Computed values

Task: estimate the r2SCAN result for the recoil ejection of W from the surface of initially bare W(110), then modified (added H: 14.2 per nm²) (kick along the outward normal to the W atom, which has 10 W-W and 3 W-H bonds to the surface and lies 1.10 Å below the highest atom, 0.85 nm² cell at 0 K).
Answer: mean length of its W-W bonds to the surface (before the kick) 2.89 Å, mean length of its W-H bonds to the surface (before the kick) 1.99 Å, Bader charge of the kicked W (before the kick) 0.35 e, mean Bader charge of the H bonded to it (before the kick) -0.41 e and mean Bader charge of the W bonded to it (before the kick) 0.24 e